DFT results

Li15Mg6Cu15Sb4 (space group R-3m)
functional: DFT (PBEsol)
volume: 15.6 Å3/atom

S$_2$TaTl (space group P6$_3$/mmc)
functional: r²SCAN, for the best-conducting or the mean polarisation
energy of the lowest-lying plasmon mode for the most conducting or the mean polarization: 1.58 eV

CsTaO$_3$ (cesium tantalate) (space group Pmma)
functional: r2SCAN meta-GGA
electronic part of the relative permittivity (ε$_{el}$): 3.49
frequency of the lowest Γ-point optical mode: -93 cm^-1
top of the phonon spectrum at Γ with the LO–TO correction applied: 943 cm^-1

ordered PtGa$_{1.5}$Al$_{0.5}$ (space group Pn$\bar{3}$m)
functional: r²SCAN+rVV10, for the best-conducting or the mean polarisation
energy of the lowest-lying plasmon mode for the most conducting or the mean polarization: 17.33 eV

AlCaHSi (space group P$\bar{3}$m1)
functional: HSE06 hybrid DFT
computed direct band gap: 1.13 eV

C$_3$TiW$_2$ (space group R$\bar{3}$m)
functional: r2SCAN meta-GGA
volume: 10.1 Å3/atom

Cs$_2$O$_7$P$_2$Sr (space group C2/c)
functional: r2SCAN meta-GGA
computed energy band gap: 5.73 eV

Li$_2$B$_4$O$_7$ (lithium tetraborate) (space group P$\bar{1}$)
functional: HSE06 hybrid DFT
computed energy band gap: 7.42 eV
expt.: Li2B4O7 (I41cd): optical gap = 7.3 eV (absorption edge)

PRhSiTh$_2$ (space group P6$_3$/mmc)
functional: r2SCAN meta-GGA
density: 9.10 g/cm3
formation energy with respect to competing phases: 27 meV per atom
atomisation energy per atom: 6.37 eV per atom
DOS(E$_F$): 0.93 per eV per atom

Ni2BeGa (space group Fm-3m)
functional: r2SCAN meta-GGA
current spin polarization P (majority minus minority): 0.0 %
lowest Drude plasma frequency in any crystal direction: 7.17 eV
ω$_p$ (maximum over directions): 7.17 eV
ρλ figure of merit: 6.4 10⁻¹⁶ Ω m²
product of bulk resistivity and mean free path along the most favourable axis: 6.4 10⁻¹⁶ Ω m²
resistivity scaling figure of merit ρ$_0$ × λ (worst axis): 6.4 10⁻¹⁶ Ω m²

CaPSr (space group R3m)
functional: DFT (PBEsol)
volume: 36.9 Å3/atom

Al$_2$CuTi (space group P4/mmm)
functional: isotropic Eliashberg theory in PBEsol
isotropic Migdal–Eliashberg critical temperature: 0.0 K